Q: What does r2SCAN+rVV10 give for the reaction La-O-H* + Sn(NMe2)4 → La-O-Sn(NMe2)3* + HNMe2 (next cycle's ligand exchange; following O-H* + LaCp3 → O-La(C5H5)2* + CpH and then O-La(C5H5)2* + H2O → O-La(C5H5)(OH)* + CpH and then O-La(C5H5)(OH)* + H2O → O-La(OH)2* + CpH; the grafted La is bonded to two O and two OH of the surface) on α-cristobalite SiO$_{2}$(101) with a single-silanol density of 4.9 nm⁻² (computational cell spanning 1.63 nm^2) (remark: this method missed its lab check on barriers; the reference surface relaxed to a lower form; the starting fragment isn't quite the equation's)?
A: The ΔE‡ relative to the adsorbed reactants is 0.28 eV, the relative energy of the TS (separated reactants = 0) is -1.72 eV, the backward activation energy from the adsorbed product complex is 0.52 eV and the overall barrier for reaction and desorption, taken as the largest uphill energy difference from any earlier to any later state is 0.93 eV.